Task: estimate the HISS result for K2SrCd2O4 (space group C2/m).
Answer: calculated VBM–CBM gap 3.4 eV

Q: What does vdW-DF3-opt1 give for a (11-20) slab of kotulskite (PdTe) (space group P63/mmc) (10.4 Å film)?
A: The γ_surf is 0.8 J m⁻².